| compound | case | functional | remark | bond-averaged H-N ICOHP for added H atoms with N coordination number 1 [eV] | mean hydrogen–nitrogen bond order (ICOBI) for added hydrogen bound to 1 N |
|---|---|---|---|---|---|
| AlN(0001), with OH on three in four of the top Al atoms and H2O on the rest, after adsorbing 6.0 HCl per nm² | 1.00 nm² cell | r²SCAN+rVV10 | a rebuilt layer, which a real surface needn't reach; from a provisional projection; the polar slab has an unscreened field; the starting surface has a lower form | -9.24 | 0.84 |